r²SCAN+rVV10 gives a free-standing (112) slab of tetragonal (P42/nmc) HfO₂ with 8 cation layers (indices for (a, b, c) = (3.6, 3.6, 5.2) Å, 1 H₂O(ads) per 36 Å² on each side) (remark: not checked against measurements; it may have no barrier to the lower form; sensitive to the arrangement of H; only metastable) an effective coordination number CN_eff for cation plane 7, starting from the termination with the higher vacuum level of 6.1 and an effective coordination number CN_eff for cation plane 8, starting from the termination with the higher vacuum level of 5.7.
r²SCAN+rVV10 gives a C atom (bonded to O and Mo; one of 3 alike) of intact adsorbed Mo(CO)6 on pristine tungsten (110) substrate (at a coverage of 0.88/nm²) (remark: at best metastable, as a reacted form is lower) a length of the C–O bond of 1.14 Å, a length of the C–Mo bond of 2.07 Å and a Δz above the uppermost heavy atom of the adsorbate-free surface of 3.7 Å.